{"formula": "Hg8S6TeSe", "sg": "Pm", "xc": "DFT-r2SCAN", "energy of mixing from Hg4S3Se and Hg4S3Te in the Pmn21 structure [meV/atom]": 1.574}